First-principles data

Q: What does HSE12 give for NbPt2 in Fd-3m?
A: The bulk modulus is 274 GPa.

Q: What does PBEsol give for orthorhombic Zn2HgSeTe2 in Imm2?
A: The bulk modulus is 51 GPa.